{"formula": "chopinite Mg3(PO4)2", "sg": "P21/c", "case": "holes", "xc": "r2SCAN+SOC", "remark": "The holes are so heavy that they may hop rather than move in bands, which the calculation assumes", "thermoelectric power at 900 K and a carrier density of 1e+18 cm⁻³ [μV/K]": 849, "thermoelectric power at 900 K and a carrier density of 1e+19 cm⁻³ [μV/K]": 651, "thermoelectric power at 900 K and a carrier density of 1e+20 cm⁻³ [μV/K]": 452, "thermoelectric power at 900 K and a carrier density of 1e+21 cm⁻³ [μV/K]": 251}
{"formula": "rhombohedral KHoS2", "sg": "R-3m, No. 166", "case": "conduction-band electrons", "xc": "r2SCAN+SOC", "thermoelectric power at 900 K and a carrier density of 1e+18 cm⁻³ [μV/K]": -681, "thermoelectric power at 900 K and a carrier density of 1e+19 cm⁻³ [μV/K]": -483, "thermoelectric power at 900 K and a carrier density of 1e+20 cm⁻³ [μV/K]": -288, "thermoelectric power at 900 K and a carrier density of 1e+21 cm⁻³ [μV/K]": -119}